RuNb3O8 (Immm); LDA; lowest optical phonon at the zone centre (negative if imaginary) -217.4 cm⁻¹
HfCoSi (F-43m); r2SCAN; formation energy -0.55 eV/atom